First-principles data

zinc-blende AlP (space group F-43m), Ga on Al's site, neutral; HSE06; nearest-neighbor Ga–P distance (4 P atoms): 2.37 angstrom; Ga–P stretching force constant for the 4 nearest P neighbors: 6.0 eV/Å²
indium monophosphide, Ga substitutional on In (Ga_In), neutral; PBEsol; nearest-neighbor Ga–P distance (4 P atoms): 2.40 angstrom; Ga–P stretching force constant for the 4 nearest P neighbors: 4.7 eV/Å²